DFT results

[r2SCAN+rVV10] free-standing (101) slab of polar orthorhombic (Pca21) HfO2 with 8 cation layers, polar axis c, at -1.5% biaxial strain, bare (remark: not checked against measurements): in-plane stress along the 4.94 Å cell edge in the bulk crystal at the same strain (tensile positive) = -6.95 GPa, σyy of the identically strained bulk (in-plane y ⊥ 4.94 Å lattice vector, tensile > 0) = -6.37 GPa, absolute value of the bulk shear stress τxy at the film's strain (x along the 4.94 Å lattice vector, z along the film normal) = 0.06 GPa